{"compound": "SiSn2GeO8", "space_group": "Cmm2", "method": "SevenNet-0 (machine-learned potential)", "bulk modulus B [GPa]": 193}
{"compound": "Fe6HgO8", "space_group": "Fm-3m", "method": "PBE+U", "formation enthalpy [eV atom⁻¹]": -1.2}
{"compound": "CoNiGeSi", "space_group": "P2_1", "system": "(010) in-plane biaxial strain of -1%", "method": "DFT-PBE", "lattice parameter along the a axis [angstrom]": 4.530, "unit-cell edge length b [angstrom]": 4.602, "lattice constant c [angstrom]": 4.539, "calculated density [g/cc]": 7.664, "average distance from each atom to its closest neighbor [angstrom]": 2.364, "shortest Si–neighbor distance in the first coordination shell [angstrom]": 2.346}
{"compound": "HfSi2N4", "space_group": "Pm", "system": "-3% uniaxial strain along [010]", "method": "DFT (LDA)", "maximum first-shell bond length around silicon [angstrom]": 1.825, "average strain perpendicular to the loading direction [%]": 0.635}
{"compound": "TiHf2Si6", "space_group": "C222", "method": "AM05", "N(E) within ~0.2 eV of EF [states/eV per atom]": 0.379}
{"compound": "Ge3SnO8", "space_group": "C2/m", "method": "LDA+U", "directional harmonic mean hole mass ⟨1/mh*⟩⁻¹ [m0]": 1.315}
{"compound": "delta-YH2", "space_group": "Fm-3m", "method": "PET-OMAD-S (machine-learned potential)", "lowest zone-centre optic mode frequency (negative when imaginary) [cm^-1]": 939.8}
{"compound": "Ge2SbGaTe5", "space_group": "P3m1", "system": "under uniaxial strain of +2.4% in the [0001] direction, other dimensions fixed", "method": "DFT-r2SCAN", "N(E) within ~0.2 eV of EF [states/eV per atom]": 0.283}
{"compound": "SnSe2", "space_group": "Ibam", "system": "[100] axis strained uniaxially by +0.5%", "expt.": "unstrained SnSe2 (CdI2 type, P-3m1): smallest direct gap 1.97 eV (single crystal, 77 K, allowed direct transitions, optical absorption edge)", "method": "HSE06@PBE", "remark": "doubtful: the k-points may have missed a band edge, or a crossing of bands", "calculated smallest valence-to-conduction band gap at the same k-point [eV]": 2.367}
{"compound": "Na3LiS4", "space_group": "P-6m2", "method": "GW (G0W0@PBE)", "calculated smallest valence-to-conduction band gap at the same k-point [eV]": 2.794}
{"compound": "Cd3Hg3S4Se2", "space_group": "Cm", "method": "optB86b-vdW", "remark": "doubtful: it includes the strain energy of another functional's geometry", "formation enthalpy [eV atom⁻¹]": -0.4}
{"compound": "In2GaN2Sb", "space_group": "Imm2", "method": "PET-OMat-S (machine-learned potential)", "lowest zone-centre optic mode frequency (negative when imaginary) [cm^-1]": 77.49}
{"compound": "VTaSi2", "space_group": "Cmmm", "method": "DFT (LDA)", "remark": "doubtful", "N(E) within ~0.2 eV of EF [states/eV per atom]": 0.600}
{"compound": "Sr4In2PN", "space_group": "Amm2", "system": "[100] axis strained uniaxially by +2%", "method": "PET-OMAD-S (machine-learned potential)", "cell volume per atom [Å3/atom]": 29}
{"compound": "ZnHgSSe", "space_group": "P3m1", "method": "HSE06@PBE", "calculated smallest valence-to-conduction band gap at the same k-point [eV]": 1.185}
{"compound": "cubic BAs", "space_group": "F-43m", "expt.": "shear modulus 128 GPa (cubic), Young's modulus 388 GPa (cubic, single crystal), Poisson's ratio 0.22 (cubic)", "method": "GFN1-xTB (tight binding)", "VRH shear modulus G [GPa]": 129.1, "VRH Young's modulus [GPa]": 304.3, "ν_VRH": 0.179}
{"compound": "alpha-Bi2SeO5", "method": "PBE+D3(BJ)", "directional harmonic mean hole mass ⟨1/mh*⟩⁻¹ [m0]": 1.662}
{"compound": "C15 ScAl2", "space_group": "Fd-3m", "system": "external pressure of 2.5 GPa", "method": "DFT-r2SCAN", "cell volume per atom [Å3/atom]": 18}
{"compound": "LiMn2Te4", "space_group": "Fd-3m", "method": "DFT-HSE06", "magnetization M [μB/atom]": 1.0}
{"compound": "TaZr2GeO8", "space_group": "P-4m2", "method": "DFT-PBEsol", "calculated density [g/cc]": 7.196, "average distance from each atom to its closest neighbor [angstrom]": 2.007, "lattice parameter along the a axis [angstrom]": 3.531, "lattice constant c [angstrom]": 10.44, "average distance from the Ta site to its 4 nearest neighbors [angstrom]": 1.990}
{"compound": "ScInN2", "space_group": "P4/mmm", "method": "DFT-PBE", "calculated density [g/cc]": 6.317, "average distance from each atom to its closest neighbor [angstrom]": 2.302, "lattice parameter along the a axis [angstrom]": 3.255, "lattice constant c [angstrom]": 4.659, "average distance from the In site to its 6 nearest neighbors [angstrom]": 2.311}
{"compound": "MgZnO2", "space_group": "P3m1", "system": "biaxially strained by +2% in the (0001) plane, cell otherwise fixed", "method": "LAK", "energy relative to the unstrained structure [meV atom⁻¹]": 8.576, "direction-averaged in-plane stress σip (positive for tension) [GPa]": 5.742}
{"compound": "Ba2SnNbO6", "space_group": "P4/mmm", "method": "DFT-PBE", "remark": "doubtful", "N(E) within ~0.2 eV of EF [states/eV per atom]": 0.071}
{"compound": "WMo7N8", "space_group": "Cm", "method": "revPBE", "formation enthalpy [eV atom⁻¹]": -0.5}